First-principles data

compound & space group & case & theory & result \\
\hline
ZnPt$_6$Sc & P4/mmm & (001) face & r2SCAN meta-GGA & surface formation energy 1.87 J/m^2 \\
Sc2AlSbS6 & R-3 & - & r2SCAN+rVV10 & signed distance to the hull of all other phases (positive above) 93 meV/atom \\
La3AsTe3 & P213 & (100) surface & r2SCAN meta-GGA & adsorption energy of the undissociated H$_2$ molecule with the r²SCAN meta-GGA -0.17 eV \\
CuCo4Pd2Te12 & C2/m & (001) surface & RPBE & ΔE$_{ads}$(CH$_3$) at the RPBE level 0.90 eV \\